Calculated properties

## Zn7Al (Fm-3m), Ge at the Al position, substitution level 1/4
DFT (LDA) results
DOS near E_F (about ±0.4 eV): 0.295 states/eV per atom

## Cs3AgF4(100) surface (Immm), 6.0 Å slab
DFT (r2SCAN) results
calculated lowest direct band-gap energy E_dir: 1.485 eV

## MgY3Rh8 (Cm), neutral vacant Rh site (site 1 of 4), 36-site supercell, all Δμ = 0 relative to the elemental phases
r2SCAN+SOC results
remark: doubtful: it includes the strain energy of another functional's geometry
energy of formation: 1.91 eV

## SrZrTeO6 (P312), neutral native Zr interstitial, 27-site supercell, all Δμ = 0 relative to the elemental phases
DFT (r2SCAN) results
energy of formation: -3.89 eV

## Li2SrAg2P2 (R-3m), (10-11) surface, 11.0 Å film
rev-vdW-DF2 results
remark: doubtful: it includes the strain energy of another functional's geometry
surface energy σ: 1.18 J/m²

## V4MnAl (P4/mmm)
hybrid DFT (HSE06) results
DOS near E_F (about ±0.2 eV): 0.649 states/eV per atom

## H3CuZnO3Cl (P21/m), neutral H interstitial, 36-atom cell, from the pure elements
hybrid DFT (HSE06) results
remark: doubtful: it includes the strain energy of another functional's geometry
energy of formation: 0.63 eV

## Na2SrO2 (P-3m1), La substituting for Sr, 1 in 6
PET-OMat-S (machine-learned potential) results
substitutional energy: -0.64 eV

## Ca3Mg3In2(10-10) surface (P-62m), 20.8 Å slab
DFT (r2SCAN) results
DOS near E_F (about ±0.2 eV): 0.668 states/eV per atom

## Rb2MgFeH6(11-20) surface (P-3m1), 9.0 Å slab
LAK results
ionization potential: 2.79 eV

## ZrSn2Se6, freestanding sheet
DFT (LDA) results
EA: 6.05 eV

## TiNb2Ga4(101) surface (I4/mmm), 12.6 Å slab
r2SCAN+SOC results
DOS near E_F (about ±0.2 eV): 0.492 states/eV per atom